## AgCd3Pt in Cm, monoclinic
PBEsol results
ΔE_f: -0.17 eV per atom

## In5N2P2Sb in I-4m2, tetragonal
PBEsol results
unit-cell parameter a: 3.917 Å
cell parameter along the c axis: 29.31 Å
mass density: 5.802 g cm⁻³
average nearest-neighbor distance: 2.373 Å
shortest interatomic distance: 2.219 Å

## AuCaF4 in I4/mcm, tetragonal, neutral missing Au atom (v_Au), 24-atom cell
r2SCAN results
average outward relaxation of the first-neighbor shell around the defect: 0.071 Å
largest atomic shift in the host crystal: 0.219 Å

## GdBi in Fm-3m, (001) surface, 15.7 Å film
SOGGA results
workfunction: 3.95 eV

## CaN2Ti(1 0 0) in Pmmn, orthorhombic, 7.2 Å film
HISS results
electron affinity χ: 1.38 eV

## ordered Mg0.125Zn0.875O in R3m, rhombohedral, Co dopant on a Zn site (Co_Zn) (site 4 of 7), 1 in 21
HSE06 results
remark: doubtful
computed largest spacing between adjacent energy levels near the Fermi level: 2.090 eV

## Cu2Ir7LaY2 in C2/m, monoclinic, Lu dopant on an Y site (Lu_Y), 1 in 6
PBEsol results
density of states within about 0.4 eV of the Fermi energy: 0.722 states/eV per atom

## L12 Pt3Ti, Zr dopant on a Ti site (Zr_Ti), 25% Zr
r²SCAN+SOC results
density of states within about 0.4 eV of the Fermi energy: 0.525 states/eV per atom

## wolframite-type GaO4Ta in P2/c, monoclinic, Pt dopant on a Ga site (Pt_Ga), 25% Pt
r2SCAN results
total magnetic moment per cell: 1 μ_B
largest local spin magnetic moment μ_spin: 0.549 μ_B

## Cd2Cs3Pb2Rb in Pm, monoclinic, neutral missing Cs atom (v_Cs) (site 3 of 3), 32-atom cell
r²SCAN+rVV10 results
computed largest spacing between adjacent energy levels near the Fermi level: 0.247 eV
computed highest occupied to lowest unoccupied eigenvalue gap: 0.000 eV

## CSi6Sn3(1 0 0) in Imm2, orthorhombic, 7.8 Å film
HSE06 results
density of states within about 0.2 eV of the Fermi energy: 0.134 states/eV per atom

## CsH4K3S2Se2 in P1, triclinic
MS-B86bl results
m_e*: 0.44 m0

## Fe2CoGe in F-43m, Sc substituting for Fe (next to 4 Fe and 4 Ge), 1 in 16
SOGGA results
remark: doubtful: it includes the strain energy of another functional's geometry
energy of substitution: 0.60 eV

## Ta2TiW8 in C2/m, monoclinic
vdW-DF3-opt1 results
remark: doubtful: it includes the strain energy of another functional's geometry
ΔE_f: -0.09 eV per atom

## Ag4Ga4S5Se3 in P1, triclinic
HSE06 results
mass density: 4.990 g cm⁻³
average nearest-neighbor distance: 2.379 Å
unit-cell parameter a: 6.620 Å
lattice constant b: 6.778 Å
cell parameter along the c axis: 8.216 Å
average distance between S and its 4 nearest neighbours: 2.436 Å

## CdFrP(1 0 0) in P4/nmm, tetragonal, 11.2 Å film
r²SCAN+SOC results
remark: doubtful: it includes the strain energy of another functional's geometry
γ_surf: 0.41 J/m²

## Rh3Sn4, (100) thin film, about 12 Å thick, with Co for the outermost Rh
r2SCAN results
density of states within about 0.2 eV of the Fermi energy: 0.555 states/eV per atom
spin polarization near the Fermi level: -13.74 %
largest local spin magnetic moment μ_spin: 1.928 μ_B

## DyAu2In in Fm-3m
WC results
computed energy band gap: 0.00 eV

## B8V3W in P6/mmm, hexagonal
LDA results
computed energy band gap: 0.00 eV

## TaRhCoZn in I-4m2, (100) surface, 8.0 Å film
LDA results
remark: doubtful: it includes the strain energy of another functional's geometry
γ_surf: 3.08 J/m²

## Al3GaY2Zn4 in P-4m2, tetragonal, Cd dopant on a Ga site (Cd_Ga), 1 in 4
r²SCAN-L results
remark: doubtful: it includes the strain energy of another functional's geometry
energy of substitution: 0.48 eV

## TiCr2 in Fd-3m, Ta substituting for Ti, 1 in 8
r2SCAN results
unit-cell parameter a: 6.832 Å
average nearest-neighbor distance at the 16-coordinate dopant site: 2.870 Å
per-atom volume change ΔV/V_0: 0.383 %

## Ru5PdGa6 in Immm
r2SCAN results
density of states within about 0.4 eV of the Fermi energy: 0.604 states/eV per atom

## SrTe3 in P-42_1m, tetragonal
WC results
ΔE_f: -0.82 eV per atom